Calculated properties

r²SCAN+rVV10 run on boron-doped GaN, hexagonal BN-like polymorph with planarity enforced, 16.7% cation-site doping, in-plane lattice fixed to that of wurtzite (0001) at +1% biaxial strain, one Ga40B8N48 special quasirandom structure finished: unit-cell volume per cation site = 21.77 Å3, ratio of the c to the a lattice parameter = 1.686, mean biaxial stress (tension positive) = -3.1 GPa
r²SCAN+rVV10 run on wurtzite Al0.67Sc0.33N with La on 12.5% of the cation sites, stress-free, one quasi-random Al26Sc16La6N48 cell, lowest unconstrained path found for polarization reversal in 48 formula units finished: VTS per cation = 25.74 Å3, transition-state c/a ratio = 1.538, calculated energy gap (at the transition state) = 2.67 eV
r²SCAN+rVV10 run on antipolar orthorhombic (Pbca) Hf0.5Zr0.5O2 doped with 6.25 cat.% Ce, epitaxially strained to the (111) plane of the polar phase at -1% biaxial strain, in its own lowest-energy orientation, single Hf15Zr15Ce2O64 SQS finished: unit-cell volume per cation site = 33.43 Å3, mean biaxial stress (tension positive) = -3.5 GPa
r²SCAN+rVV10 run on vacancy-compensated Al-doped Pca2₁ Hf0.5Zr0.5O2, Al on 6.25% of cation sites and vacancies on 1.56% of O sites, (001) layer under equibiaxial strain of -1%, one Hf15Zr15Al2O63 special quasi-random cell, domain-wall-free switching with interchange of spacer and polar sublayers finished: VTS per cation = 32.75 Å3, calculated energy gap (at the transition state) = 4.07 eV
r²SCAN+rVV10 run on tetragonal (P42/nmc) ZrO2 with Gd on 3.12% of the cation sites and Ta on 3.12% of the cation sites, stress-free, one quasi-random Zr30GdTaO64 cell finished: unit-cell volume per cation site = 33.74 Å3
r²SCAN+rVV10 run on polar orthorhombic (Pca21) HfO2 with Ce on 6.25% of the cation sites, stress-free, one quasi-random Hf30Ce2O64 cell finished: unit-cell volume per cation site = 33.61 Å3, avg. polar displacement of anions vs. ideal fluorite lattice sites = 0.280 angstrom
r²SCAN+rVV10 run on layered hexagonal (held flat) ZnO with Ca on 50% of the cation sites, stress-free, one quasi-random Zn24Ca24O48 cell finished: unit-cell volume per cation site = 27.18 Å3, ratio of the c to the a lattice parameter = 1.267
r²SCAN+rVV10 run on wurtzite AlN with 16.7% Ga and 16.7% La on the cation sublattice, fully relaxed, single Al32Ga8La8N48 SQS finished: unit-cell volume per cation site = 23.94 Å3, ratio of the c to the a lattice parameter = 1.602, mean dimensionless internal parameter, u = 0.3820
r²SCAN+rVV10 run on Ge-substituted Pca2₁ ZrO2, 3.12% of cation sites, no applied stress, one quasirandom Zr31GeO64 supercell, single-domain homogeneous reversal, Pbcm-mediated, O crossing from one side of the cation planes to the other finished: VTS per cation = 32.85 Å3, calculated energy gap (at the transition state) = 4.10 eV
r²SCAN+rVV10 run on wurtzite Zn0.67Mg0.33O:Y with 4.17% cation-site substitution and 2.08% of cation sites vacant for charge compensation, unstressed, one Zn29Mg16Y2O48 SQS, +P to −P along the lowest unconstrained path located, 48 f.u. switched finished: VTS per cation = 22.98 Å3, transition-state c/a ratio = 1.340, calculated energy gap (at the transition state) = 2.09 eV
r²SCAN+rVV10 run on planar layered-hexagonal AlN, constrained flat, epitaxial constraint: wurtzite-phase (0001), biaxial strain -1% finished: unit-cell volume per cation site = 18.16 Å3, ratio of the c to the a lattice parameter = 1.446, mean biaxial stress (tension positive) = -43.9 GPa
r²SCAN+rVV10 run on polar orthorhombic (Pca21) Hf0.5Zr0.5O2 with Gd on 6.25% of the cation sites and compensating vacancies on 1.56% of the O sites, clamped to the polar phase's (111) plane at +2% biaxial strain, in its own lowest orientation, one quasi-random Hf15Zr15Gd2O63 cell finished: unit-cell volume per cation site = 34.69 Å3, mean biaxial stress (tension positive) = 6.3 GPa